Computed values

Compound & Space group & System & Theory & Remark & Result \\
\hline
CaYCu₂Ge₂ & No. 164 & - & DFT-PBEsol & - & density of states within about 0.2 eV of the Fermi level 0.554 states/eV per atom; shear modulus (Hill average) 41.13 GPa; Young's modulus (Hill average) 103.8 GPa; elastic constant C11 168.1 GPa; elastic constant C12 43.96 GPa; elastic constant C13 59.30 GPa \\
ordered Ga₂Si₀.₇₅Ge₀.₂₅O & No. 5 & - & DFT (r2SCAN) & - & volume 16.7 Å³ per atom \\
orthorhombic TiNiSi & - & neutral nickel-on-silicon antisite, 24-atom supercell & WC & - & density of states within about 0.4 eV of the Fermi level 0.704 states/eV per atom \\
TiRuGe & Pnma & neutral Ru vacancy, 24-atom cell & DFT (r2SCAN) & - & density of states within about 0.4 eV of the Fermi level 0.561 states/eV per atom \\
MgHfO₃ (magnesium hafnate) & No. 148 & - & AM05 & doubtful & hole mass (harmonic mean over directions) 2.116 m_e \\
ZrTiN & No. 12 & neutral nitrogen self-interstitial, 36-atom supercell & DFT (LDA) & - & density of states within about 0.4 eV of the Fermi level 0.664 states/eV per atom \\
La₄N₂O & No. 166 & (11-20) surface plane, slab thickness = 5.4 Å & vdW-DF-cx & doubtful: it includes the strain energy of another functional's geometry & surface energy 1.44 J/m² \\
1T-niobium(IV) selenide & - & - & PBEsol+DMFT & - & largest lasting moment of a d shell in the paramagnet 0.170 μB; largest instantaneous moment of a d shell 1.708 μB \\
Ga6Al15Si2P19 & Cm & close pair & DFT-PBEsol & - & interaction energy of the pair (negative for attraction) -0.644 eV \\
B2 PdCu & Pm-3m & Zr substituting for Cu, 1 in 16 & DFT (r2SCAN) & - & substitution energy -2.87 eV \\
YAlCO & No. 186 & - & DFT (r2SCAN) & - & lattice constant a 3.441 Å; lattice constant c 10.45 Å \\
full-Heusler VCo₂Ga & - & - & PBEsol+DMFT & - & largest lasting moment of a d shell in the paramagnet 0.561 μB; largest instantaneous moment of a d shell 1.822 μB \\
Sc4NbCo5 & P4/mmm & (101) surface, 12.1 Å film & DFT (r2SCAN) & - & work function 3.62 eV \\
ordered In₀.₂₅Ga₀.₇₅S & No. 160 & neutral indium-on-sulfur antisite (site 2 of 4), 32-atom simulation cell, with respect to the elemental phases & rVV10 & doubtful & formation energy 2.82 eV \\
MnTe2S6 & C2/m & neutral Te vacancy, 27-atom cell & r2SCAN+rVV10 & - & mean outward shift of the defect site's first shell of neighbours 0.001 Å; largest shift of a host atom 0.805 Å \\
Mg₃Ga & No. 221 & - & DFT (LDA) & - & density of states within about 0.2 eV of the Fermi level 0.383 states/eV per atom; mean Fermi velocity 10.64 10⁵ m/s \\
B1 chromium(III) nitride & - & (001) surface plane, slab thickness = 6.1 Å & HSE12 & not the ground state & largest spin moment on one atom 2.863 μB \\
LiMgLa2Rh2Si4 & C222 & - & DFT-PBEsol & doubtful: it relaxed to a cell whose proportions differ from the given one's by over 8% & longitudinal speed of sound in a polycrystal 5.558 km/s; transverse speed of sound in a polycrystal 3.023 km/s; elastic Debye temperature 383.8 K \\
Rh₃CoAl₄ & No. 123 & neutral aluminum vacancy (8-fold site), 32-atom supercell & DFT (r2SCAN) & - & density of states within about 0.4 eV of the Fermi level 0.240 states/eV per atom; spin polarisation near the Fermi level 6.34 %; net spin moment of the cell 1.444 μB; largest spin moment on one atom 0.667 μB \\
TiPtTe₄ & No. 164 & antimony incorporated on the tellurium sublattice (next to 3 Ti), 1 out of 16 & BEEF-vdW & doubtful & density of states within about 0.4 eV of the Fermi level 0.444 states/eV per atom \\
La₅Si₃O & No. 69 & gallium incorporated on the silicon sublattice (9-fold site), 1 out of 12 & SevenNet-0 (machine-learned potential) & - & substitution energy 0.40 eV \\
wolframite-type scandium orthotantalate & No. 13 & hafnium incorporated on the tantalum sublattice, 1 out of 4 & hybrid DFT (HSE06) & - & theoretical widest gap near the Fermi level 5.160 eV; net spin moment of the cell 1 μB; largest spin moment on one atom 0.276 μB \\
TiMnRh₂ & No. 123 & - & DFT (LDA) & doubtful: it includes the strain energy of another functional's geometry & formation energy -0.41 eV per atom \\
V₂GaC & No. 194 & magnesium incorporated on the vanadium sublattice, 1 out of 16 & BEEF-vdW & - & density of states within about 0.4 eV of the Fermi level 0.569 states/eV per atom \\